Calculated properties

| Crystal | Case | Method | Remark | Result |
|---|---|---|---|---|
| the gas-phase ion-pair formation e⁻ + Ta(SiCl3)Cl4 → Ta(SiCl3)Cl3⁺ (rearranged) + Cl⁻ + e⁻ | - | r²SCAN-D4//ωB97X-D3(BJ) | not checked against measurements | thermodynamic threshold energy at 0 K 7.42 eV |
| CH<sub>3</sub>CH<sub>2</sub>CH<sub>2</sub>CH* → CH<sub>3</sub>CH<sub>2</sub>CH<sub>2</sub>C* + H* on Si-terminated HfSi(210) (b < c < a) | - | optB88-vdW//rev-vdW-DF2 | not checked against measurements | ΔE<sub>rxn</sub> (species adsorbed separately) 0.40 eV |
| amorphous Mo50Al50 | melt-quenched | LDA on PBEsol geometries | a learned potential made the glass | density of states at the Fermi energy N(E<sub>F</sub>) 0.58 states/(eV atom) |
| clean TiSi<sub>2</sub>(001) with the C54 structure | reaction Si(nPr)(OMe)3 → Si(nPr)(OMe)2* + OMe* (Si(nPr)(OMe)3 = trimethoxy(propyl)silane), simulation cell cross-section 1.57 nm² | optB88-vdW//r²SCAN+rVV10 | r2SCAN+rVV10 missed its lab check on barriers; the slab has a lower form | transition-state level, with the zero of energy at the separated reactants -2.09 eV |